Calculated properties

compound & space group & theory & remark & result \\
\hline
Sb₄Se₄I₃Cl & Cm & r2SCAN+D3(BJ) & - & harmonic mean of the directional hole effective masses 0.927 m_e; highest phonon frequency at q = 0 for the cell used in the calculation 212.6 cm⁻¹; ΔE_mix vs. R3̄m SbSeCl and R3̄m SbSeI 3.458 meV atom⁻¹ \\
AuNaI₂ & P6₃/mmc & r²SCAN & doubtful & harmonic mean of the directional hole effective masses 1.329 m_e \\
LuTaS4 & C2/c & r2SCAN+SOC & - & harmonic mean of the directional hole effective masses 0.423 m_e \\
BiNa₂KBr₆ & R3 & GGA-PBEsol & - & harmonic mean of the directional hole effective masses 2.840 m_e; VRH shear modulus G 5.11 GPa; VRH Young's modulus 13.80 GPa; elastic stiffness c11 22.03 GPa; elastic stiffness c12 13.42 GPa \\
SnZn₄Ge₃N₈ & P1 & GGA-PBEsol & - & harmonic mean of the directional hole effective masses 0.418 m_e; VRH shear modulus G 88.08 GPa; VRH Young's modulus 225.3 GPa; highest phonon frequency at q = 0 for the cell used in the calculation 737.6 cm⁻¹; ΔE_mix vs. Pna21 ZnGeN₂ and Pna21 ZnSnN₂ 10.28 meV atom⁻¹; νH 0.279 \\
PtK₂F₄ & P4/mmm & r²SCAN & doubtful & harmonic mean of the directional hole effective masses 0.908 m_e \\
AcSBr & P4/nmm & vdW-DF2 & doubtful & harmonic mean of the directional hole effective masses 1.012 m_e \\
Rb2ZnSnTe4 & I-42m & GGA-PBEsol & - & harmonic mean of the directional hole effective masses 0.657 m_e; VRH shear modulus G 10.11 GPa; VRH Young's modulus 25.66 GPa; elastic stiffness c11 31.85 GPa; elastic stiffness c12 11.82 GPa \\
BaSe₃ & P4/mbm & optB86b-vdW & - & harmonic mean of the directional hole effective masses 0.636 m_e; ΔE (vs. P4̄21m phase) 44.50 meV atom⁻¹ \\
PbLi₂GeTe₂SSe & Cm & rVV10 & - & harmonic mean of the directional hole effective masses 0.510 m_e \\
B5PAs3Sb & R3m & GGA-PBEsol & - & harmonic mean of the directional hole effective masses 0.291 m_e; VRH shear modulus G 120.3 GPa; VRH Young's modulus 278.5 GPa; elastic stiffness c11 305.4 GPa; elastic stiffness c12 54.98 GPa \\
MgB₂S₄ & I4/m & GGA-PBEsol & - & harmonic mean of the directional hole effective masses 0.624 m_e; VRH shear modulus G 26.71 GPa; VRH Young's modulus 65.64 GPa; elastic stiffness c11 67.40 GPa; elastic stiffness c12 20.13 GPa; elastic stiffness c13 8.81 GPa \\
HfSi₂GeO₈ & Cmm2 & mBJ & - & harmonic mean of the directional hole effective masses 2.056 m_e \\
Cu₃NaSe₂ & P3̄m1 & GGA-PBEsol & - & harmonic mean of the directional hole effective masses 0.517 m_e; VRH shear modulus G 13.68 GPa; VRH Young's modulus 34.78 GPa; elastic stiffness c11 53.19 GPa; elastic stiffness c12 22.33 GPa \\
GaScZnS₃Te & P1 & LAK & doubtful & harmonic mean of the directional hole effective masses 1.624 m_e \\
AgCd2GaSe4 & I-42m & BEEF-vdW & - & harmonic mean of the directional hole effective masses 0.149 m_e \\